We ran LDA on V3ZrN4 (space group Pm-3m) (remark: doubtful: it includes the strain energy of another functional's geometry) and found that its mixing energy relative to ZrN and VN in the Fm-3m structure is 150.3 meV per atom.
When VZrN2 (space group P4/mmm) is calculated with LDA (remark: doubtful: it includes the strain energy of another functional's geometry), the mixing energy relative to ZrN and VN in the Fm-3m structure is 193.8 meV per atom.